Compound & Symmetry & Method & Valence band edge splitting ΔEv between spin channels [eV] & Onset of opposite-spin states above the bottom of the conduction band [eV] \\
\hline
Na2CeScCl8 & P2/m & r²SCAN+U & 1.65 & 0.36 \\